## trigonal HgMgNF [P3m1]
PBEsol results
energy of formation: -0.8 eV/atom

## trigonal Mo$_{3}$TaS$_{5}$Se$_{3}$ [P3m1], (0001) biaxial strain, ε = +3%
HSE06 results
remark: doubtful
largest spin moment on one atom: 0.035 μB